First-principles data

Crystal & Space group & System & Theory & Remark & Result \\
\hline
gaseous Sn(SiMe3)Cl3 & - & name: trichloro(trimethylsilyl)tin & binary-encounter-Bethe (BEB) theory on Hartree-Fock orbitals with an ωB97M-V threshold & not checked against measurements & Maxwellian electron-impact ionization rate coefficient at T$_e$ = 2 eV 4e-16 m³/s; Maxwellian electron-impact ionization rate coefficient at T$_e$ = 3 eV 3.9e-15 m³/s; Maxwellian electron-impact ionization rate coefficient at T$_e$ = 5 eV 2.9e-14 m³/s; Maxwellian electron-impact ionization rate coefficient at T$_e$ = 10 eV 1.6e-13 m³/s \\
dissociation of adsorbed CH$_2$CH into CH$_2$C* and H* on Si-terminated t-MoSi$_2$(112) (tetragonal) & - & - & rev-vdW-DF2 & the surface itself rearranges & transition-state C–H bond length for the bond being broken 1.69 Å; ν$_{imag}$ of the transition state (magnitude, slab frozen) 863 cm⁻¹; q$_{ads}$(TS), net Bader charge -1.82 e; zero-point vibrational energy correction to the forward reaction barrier -0.15 eV \\
ScFeB$_4$ & Pbam, No. 55 & r2SCAN cell and atomic positions, with b > a > c & r²SCAN & - & average Fermi velocity 3.53 ×10⁵ m/s \\
C–Sr pair (neutral atoms, isolated) & - & stationary Sr atom bombarded by C at the stated lab energy, classical treatment, repulsive wall only, lowest state found & scalar-relativistic r2SCAN & not checked against measurements & nuclear contribution to the stopping cross section at 114 eV 60.7 eV Å²; nuclear contribution to the stopping cross section at 341 eV 105 eV Å²; nuclear contribution to the stopping cross section at 1137 eV 158 eV Å²; nuclear contribution to the stopping cross section at 3411 eV 202 eV Å² \\
pristine Au(111) & - & ordered monolayer of the alkyne C20H38 (R-C≡CH → RCC* + ½ H2, R = octadecyl), 5.49 molecules per square nanometre, with 2 in the computational cell & rev-vdW-DF2 & this kind of calculation missed its lab check; without the herringbone reconstruction & SAM thickness (uncoated surface's top atom to molecules' top atom, H atoms excluded) 24.2 Å \\
amorphous SiO2 with 4.1 OH per nm² & - & band of the symmetric C-H stretch of CH3 bonded to C (2 modes per cell) at the reacting site after the step O-H* + Hf(NEtMe)4 → O-Hf(NEtMe)3* + HNEtMe, 1.5 nm² cell & r2SCAN+rVV10 & one small patch, and a learned potential made the glass; the product may have lower forms & average length of the stretching bonds 1.093 Å; Cartesian interatomic force constant along the bond 29.9 eV/Å² \\
clean (110) surface of tungsten in comparison with amorphous HfO$_2$ bearing 6.7 OH per square nanometer & - & initial uptake of (cyclopentadienyl)tris(dimethylamido)zirconium with no inhibitor, precursor partial pressure 10 Pa & transition-state theory on rev-vdW-DF2//r2SCAN+rVV10 (no better than guessing on published processes) & this method missed its lab check on sticking probabilities; first steps on ideal surfaces, not a film's selectivity; one patch of a glass that a learned potential made; this approach missed its lab check on selectivity; uptake on HfO2 may be too high; uptake on W(110) may be too high & log10[uptake rate on W(110) / uptake rate on HfO$_2$] at 150 °C 0.0; log10[uptake rate on W(110) / uptake rate on HfO$_2$] at 250 °C 0.0; log10[uptake rate on W(110) / uptake rate on HfO$_2$] at 350 °C 0.1 \\
the reaction SiH2* → SiH* + H* on Co(0001) & - & - & optB88-vdW//rev-vdW-DF2 & the same calculation in rev-vdW-DF2 missed its lab check; no saddle was found on the path & E$_a$ along the proposed path (from the adsorbed reactant) 0.40 eV \\
aqueous cleavage of the Ga-O bond of Ga(OH)2(H2O)-OSi(OH)3 (a cluster model of a silicate of Ga) by acid hydrolysis with H3O⁺ & - & hydrolysis reaction, 3 additional explicit waters, etchant concentration 1 mol/L & r2SCAN-D4/SMD//B3LYP-D4 & this method missed its lab check; the change with temperature is unreliable; the metal has fewer neighbors than in many solids, so may react far more easily than its film; the metal may hold too few waters; ωB97M-V's barriers on metals are below measured ones; forms with a further bridge, which can be much lower, were left out & log10 of the per-bond transition state theory rate in s⁻¹ at 80 °C in 1 M etchant 8.6; log10 of the per-bond transition state theory rate in s⁻¹ at 160 °C in 1 M etchant 7.3 \\
beta-Si$_3$N$_4$ (0001) surface, 6.0 NH$_2$/nm² + 6.0 NH/nm² & - & reaction N-H* + N-SiHCl2* → (N)2SiHCl* + HCl (later ligand exchange; following N-H* + SiHCl3 → N-SiHCl2* + HCl; the grafted Si is bonded to one NH of the surface), 1.50 nm² supercell & r2SCAN+rVV10 & not checked against measurements & reaction energy to the separated products 1.88 eV; ΔE$_{rxn}$ (separated products, best site found) 1.14 eV; reaction energy ΔE before by-product desorption, products adsorbed 0.96 eV; desorption energy of the gas-phase product 0.93 eV \\
conversion of surface-bound cyclo[CCHCH(O)CHCHCH] to cyclo[CCCH(O)CHCHCH] by O adatoms, with OH* as co-product, on Mo(321) & - & - & RPBE//rev-vdW-DF2 & not checked against measurements & reaction energy for separately adsorbed reactants and products -0.22 eV \\
Li–Bi pair (neutral atoms, isolated) & - & lowest-lying state found, unrestricted orbitals & scalar-relativistic r2SCAN & - & net number of unpaired electrons at 1.5 Å 0.00; net number of unpaired electrons at 1.6 Å 2; net number of unpaired electrons at 1.8 Å 2; net number of unpaired electrons at 2 Å 2; net number of unpaired electrons at 2.2 Å 2; net number of unpaired electrons at 2.4 Å 2 \\